[PET-OMat-S (machine-learned potential)] Li2InBi in Fm-3m, at 2 GPa: Hill shear modulus = 20.64 GPa, Young's modulus (Voigt–Reuss–Hill average) = 53.42 GPa, elastic stiffness coefficient c11 = 75.99 GPa, elastic stiffness coefficient c12 = 26.94 GPa, elastic stiffness coefficient c44 = 18.38 GPa, VRH Poisson's ratio = 0.294
[AM05] hexagonal NaBeAs in #194, P63mc starting geometry: relative energy vs. the P63/mmc polymorph = -0.04 meV atom⁻¹
[PET-OMAD-S+D3(BJ) (machine-learned potential)] orthorhombic Ga5P3As2 in #44: compression modulus = 78 GPa
[DFT-LDA] tetragonal GeSi5N8 in #82, +1.6% (001) biaxial strain: effective mass of electrons = 0.63 m_e
[GGA-PBEsol] Sc3In2N5 in R-3m, at 8 GPa: mean atomic volume = 11 A^3/atom
[rSCAN] tetragonal Cd4HgSe5 in #119: E_f = -0.6 eV atom⁻¹
[GGA-PBEsol] KAg2PS4 in I-42m, +2% biaxial strain in the (100) plane: harmonic average of the effective mass of holes over crystal directions = 0.624 m_e, E_strained − E_unstrained = 2.244 meV atom⁻¹, direction-averaged in-plane stress σ_ip (positive for tension) = 0.841 GPa
[GGA-PBE] TbCo2P2 in P4/nmm: mean atomic volume = 14 A^3/atom
[PBE0@PBE] trigonal Cd3ZnS4 in #156: calculated smallest direct gap = 3.008 eV
[GGA-PBEsol] monoclinic Sr4RuIrO8 in #12: unit-cell edge length a = 13.21 angstrom, b = 3.877 angstrom, c = 7.747 angstrom, density = 6.758 g/cm^3, mean nearest-neighbour distance = 2.104 angstrom, lattice angle β of the conventional cell = 107.1 deg
[TPSS] hexagonal ScTlS2 in #194, +2.4% (10-10) biaxial strain: effective mass of electrons = 1.27 m_e
[LAK] Ga2In2PSb3 in R3m: density of states N(E) averaged over approximately E_F ± 0.2 eV = 0.067 states/eV per atom
[GW (G0W0 from PBE)] wurtzite GaAs in P63mc: calculated smallest direct gap = 1.269 eV; vs expt.: GaAs (cubic, F-43m): band gap = 1.42 eV (direct)
[HSE06@PBE] Sn3SiC4 in P-43m, -1.6% biaxial strain in the (001) plane: calculated smallest direct gap = 2.362 eV
[MACE-MPA-0 (machine-learned potential)] orthorhombic W3MoC4 in #38, +2.25% strain applied along the [100] axis: mean atomic volume = 10 A^3/atom
[MACE-MPA-0 (machine-learned potential)] LaYAl2O6 in R32, +1% biaxial strain in the (0001) plane: E_strained − E_unstrained = 2.966 meV atom⁻¹, direction-averaged in-plane stress σ_ip (positive for tension) = 4.338 GPa
[GGA-PBEsol] rock-salt silicon carbide in #225, +3.6% strain applied along the [111] axis: lowest zone-centre optic mode frequency (negative when imaginary) = 376.5 cm⁻¹
[GGA-PBEsol] monoclinic Au3InSb in #10, -3% strain applied along the [001] axis: unit-cell edge length a = 5.942 angstrom, b = 4.868 angstrom, c = 7.421 angstrom, density = 12.82 g/cm^3, mean nearest-neighbour distance = 2.752 angstrom, min. In–1NN distance = 2.716 angstrom
[SevenNet-l3i5 (machine-learned potential)] tetragonal AlNbO4 (aluminum niobate) in #119: Hill shear modulus = 57.64 GPa, Young's modulus (Voigt–Reuss–Hill average) = 155.4 GPa, elastic stiffness coefficient c11 = 304.7 GPa, elastic stiffness coefficient c12 = 115.9 GPa, elastic stiffness coefficient c13 = 124.9 GPa, elastic stiffness coefficient c33 = 212.3 GPa
[GGA-PBEsol] hexagonal Y3Ni13B2 in #191, +1% (0001) biaxial strain: calculated band gap E_g = 0.0 eV
[PET-OMat-S (machine-learned potential)] rhombohedral Ge4Te3Se in #160: Hill shear modulus = 17.72 GPa, Young's modulus (Voigt–Reuss–Hill average) = 44.09 GPa, elastic stiffness coefficient c11 = 67.26 GPa, elastic stiffness coefficient c12 = 19.56 GPa, elastic stiffness coefficient c13 = 20.98 GPa, elastic stiffness coefficient c33 = 27.06 GPa
[MACE-MPA-0 (machine-learned potential)] orthorhombic Zr2MoN3 in #71: Hill shear modulus = 80.35 GPa, Young's modulus (Voigt–Reuss–Hill average) = 217.6 GPa, VRH Poisson's ratio = 0.354, v_L (polycrystal) = 6.825 km/s, polycrystalline transverse sound velocity = 3.244 km/s, elastic-constant Debye temperature T_D = 479.8 K
[HSE06@PBE] tetragonal CsKAgSbCl6 in #129: calculated band gap E_g = 2.1 eV
[rev-vdW-DF2] trigonal Ge2Sc2Te5 in #164, ordered P-3m1 structure with 0% unlike-atom pairs: density = 5.843 g/cm^3, mean nearest-neighbour distance = 2.870 angstrom, unit-cell edge length a = 4.095 angstrom, c = 34.17 angstrom